Task: estimate the r²SCAN result for Cu2 Fe1 Se4 Si1 (space group I-42m, no. 121) (T/K = 300).
Answer: cutoff frequency for 50% of the phonon heat transport in 100 nm grains 48 cm⁻¹ and cutoff frequency for 90% of the phonon heat transport in 100 nm grains 109 cm⁻¹

Q: What does r2SCAN+U give for Ca2 Fe1 Nb1 O6 (space group P2_1/c, no. 14) (T/K = 300)?
A: The cutoff frequency for 50% of the phonon heat transport in 100 nm grains is 98 cm⁻¹ and the cutoff frequency for 90% of the phonon heat transport in 100 nm grains is 274 cm⁻¹.

Q: What does r2SCAN+rVV10 give for Ca2 Se4 Zr1 (space group Pbam, no. 55) (T/K = 300)?
A: The cutoff frequency for 50% of the phonon heat transport in 100 nm grains is 59 cm⁻¹ and the cutoff frequency for 90% of the phonon heat transport in 100 nm grains is 171 cm⁻¹.

Task: estimate the r²SCAN result for Mg6 Mn1 Se8 (space group Fm-3m, no. 225) (T/K = 300).
Answer: cutoff frequency for 50% of the phonon heat transport in 100 nm grains 71 cm⁻¹ and cutoff frequency for 90% of the phonon heat transport in 100 nm grains 157 cm⁻¹